Simulation summary

[r²SCAN] Fe₅Te₄ [P4mm, No. 99], (001) slab: surface energy σ = 0.18 J/m2
[r2SCAN+rVV10] Mg₂Li₂NaKSi₂S₈ [P4̄, No. 81], (101) slab: surface energy σ = 0.57 J/m2
[r²SCAN] Nb3CuB3 [Cmcm], (010) surface: surface energy σ = 3.07 J/m2
[r²SCAN] Si13C14P [R3], (3-1-24) surface: surface energy σ = 3.19 J/m2
[r²SCAN] GeSi [P2₁, No. 4], (010) slab: surface energy σ = 1.31 J/m2
[r2SCAN+rVV10] AuKH₃ [I4/mmm, No. 139], (213) slab: surface energy σ = 0.39 J/m2
[r2SCAN+rVV10] bismuth copper oxyselenide [P4/nmm, No. 129], (100) slab: surface energy σ = 0.70 J/m2
[r²SCAN] GaCu₃ [Pm3̄m, No. 221], (110) slab: surface energy σ = 1.48 J/m2
[r2SCAN+rVV10] TiBiSe₂ [R3̄m, No. 166], (0001) slab: surface energy σ = 0.42 J/m2
[r2SCAN+rVV10] Cs2Te3 [Cmc21], (201) surface: surface energy σ = 0.30 J/m2
[r2SCAN+U] FeSbO₂F₂ [C2/c, No. 15], (110) slab: surface energy σ = 0.67 J/m2
[r2SCAN+rVV10] Be₁₃Cu₂Te₁₄ [Pm, No. 6], (001) slab: surface energy σ = 0.59 J/m2
[r2SCAN+rVV10] GaSr₂GeO₆ [Fm3̄m, No. 225], (110) slab: surface energy σ = 1.29 J/m2
[r2SCAN+rVV10] GeSiB₅ [Cm, No. 8], (101̄) slab (remark: may be polar): surface energy σ = 2.37 J/m2
[r2SCAN+rVV10] scandium pyrogermanate [P4₃2₁2, No. 96], (001) slab: surface energy σ = 1.34 J/m2
[r²SCAN] Tm₅As₂S₄ [P2/m, No. 10], (101̄) slab: surface energy σ = 0.75 J/m2
[r2SCAN+rVV10] Na2Sn2S3 [Cm], (021) surface: surface energy σ = 0.46 J/m2
[r2SCAN+rVV10] stannite HgCu₂SiTe₄, (001) slab (remark: may be polar): surface energy σ = 0.92 J/m2
[r2SCAN+rVV10] TeSe₅ [P1, No. 1], (100) slab: surface energy σ = 0.21 J/m2
[r2SCAN+rVV10] W₆BaTe₆ [P6̄, No. 174], (123̄0) slab: surface energy σ = 0.40 J/m2
[r2SCAN+rVV10] Ba2Sr2AsPH2 [P21], (102) surface: surface energy σ = 0.56 J/m2
[r²SCAN] AlGaCa₂O₅ [Ima2, No. 46], (211) slab: surface energy σ = 1.50 J/m2
[r²SCAN] Re₂TlKO₈ [Pmn2₁, No. 31], (111) slab: surface energy σ = 0.18 J/m2
[r²SCAN] Sn₄AlInNa₂ [C2, No. 5], (110) slab: surface energy σ = 0.46 J/m2
[r²SCAN] GeSiO4 [Cmmm], (331) surface: surface energy σ = 1.49 J/m2
[r2SCAN+rVV10] Tl2SeS [Fmmm], (010) surface: surface energy σ = 0.31 J/m2
[r²SCAN] NiCoSi [C2/m, No. 12], (112) slab: surface energy σ = 2.09 J/m2
[r2SCAN+rVV10] Rb₉Cs₈O₄ [P3̄, No. 147], (101̄3) slab (remark: perhaps lowered by a distortion): surface energy σ = 0.14 J/m2
[r²SCAN] TiZrB₄ [P6/mmm, No. 191], (112̄4) slab: surface energy σ = 3.21 J/m2
[r²SCAN] YLuO₃ [P6₃/mmc, No. 194], (101̄0) slab: surface energy σ = 1.10 J/m2
[r²SCAN] V₂CH [P3̄m1, No. 164], (011̄2) slab: surface energy σ = 2.27 J/m2
[r²SCAN] CoFeSi₂ [R3, No. 146], (123̄2) slab: surface energy σ = 2.18 J/m2